DFT results

According to r2SCAN+rVV10, ordered MgS0.25Se0.75 (Pmm2) has a ΔEf of -1.51 eV atom⁻¹.
According to DFT-r2SCAN, HfFeRhIn (P4_2/mmc) has an atomic volume of 15.7 Å3/atom.
According to DFT-HSE06, MgGd3O (R-3m) has an atomic volume of 23.5 Å3/atom.
At the r2SCAN+D3(BJ) level, ZrNbSn2Se8 (Pm) shows a near-Fermi-level density of states (DOS, window half-width ≈ 0.4 eV) of 0.244 states/eV per atom.
At the WC level, Hf6CrSn2 (P-62m) shows a near-Fermi-level density of states (DOS, window half-width ≈ 0.2 eV) of 0.890 states/eV per atom.
According to DFT-r2SCAN, Tl2CdSiS4 (I-42m) has an atomic volume of 24.8 Å3/atom.
At the DFT-r2SCAN level, RuAs4 (C222_1) shows a ΔEf of -0.25 eV atom⁻¹.
At the DFT-PBEsol level, CdTeO4 (Pmn2_1) shows an electron effective mass m* of 0.25 mₑ.
According to DFT-HSE06, CaGe2S3 (I4/mmm) has a ΔEf of -0.82 eV atom⁻¹.
According to DFT-PBEsol, ordered CaSb1.5As0.5P (P1) has a near-Fermi-level density of states (DOS, window half-width ≈ 0.2 eV) of 0.100 states/eV per atom.
At the DFT-r2SCAN level, Na2Al2As3 (P2_1/c) (biaxially strained by +2.4% in the (010) plane) shows a calculated bandgap of 1.51 eV.
At the DFT-r2SCAN level, PtGe (P6_3/mmc) (remark: doubtful) shows a mean Fermi velocity ⟨vF⟩ of 8.309 10⁵ m/s.
At the DFT-r2SCAN level, YMn2Co2 (I4/mmm) (biaxially strained by -0.5% in the (110) plane) (remark: doubtful) shows a near-Fermi-level density of states (DOS, window half-width ≈ 0.4 eV) of 0.577 states/eV per atom, a highest spin moment of any atom of 3.419 μ_B, a strain-induced change in total energy of 0.542 meV per atom and an average of the two in-plane principal stresses (tension taken as positive) of -1.113 GPa.
According to HSE03, ordered MnIn0.5Al0.5 (P4/mmm) (remark: doubtful: the cells may differ in a second way, such as a distortion that only some of them made, so their differences needn't come from the stated change) has a total magnetic moment per atom of 1.74 Bohr magnetons per atom.
At the r2SCAN+D3(BJ) level, C4H10F4SnS2 (P2_1/c) shows a ΔEf of -0.79 eV atom⁻¹.
At the SevenNet-l3i5 (machine-learned potential) level, Mg2Co2Pb (P4/mbm) (remark: doubtful: it relaxed to a cell whose proportions differ from the given one's by over 8%) shows a ΔEf of 0.14 eV atom⁻¹.
According to PBEsol+DMFT, Fe2PdPt6 (C2/m) has a largest local d moment surviving at long times in the paramagnet of 2.800 μ_B and a maximum equal-time d-shell moment of 2.966 μ_B.
According to r2SCAN+SOC, Hf2V3Rh (R-3m) (biaxially strained by +1% in the (0001) plane, cell otherwise fixed) has a near-Fermi-level density of states (DOS, window half-width ≈ 0.2 eV) of 0.562 states/eV per atom, a strain-induced change in total energy of 3.655 meV per atom and an average of the two in-plane principal stresses (tension taken as positive) of 3.735 GPa.
At the HSE12 level, TiAu4 (I4/m) shows a calculated bandgap of 0.00 eV.
According to r2SCAN+D3(BJ), C2H4N2S2 (P2_1/c) has an electron effective mass m* of 1.27 mₑ.
At the rVV10 level, C4H12Br6O4Ta2 (P-1) (biaxially strained by -3% in the (001) plane) shows a calculated bandgap of 2.37 eV.
At the GAM level, ordered In0.75Ga0.25As0.5Sb0.5 (Pmm2) shows a ΔEf of -0.09 eV atom⁻¹.
According to DFT-PBEsol, ordered Rb0.75K0.25InPH (R3m) has an electron effective mass m* of 0.13 mₑ.
According to PBEsol+U, a 2D sheet of ZnCl2 (in-plane strain: -0.75%, biaxial) has a lowest zone-centre optic mode frequency (negative when imaginary) of 129.5 cm^-1.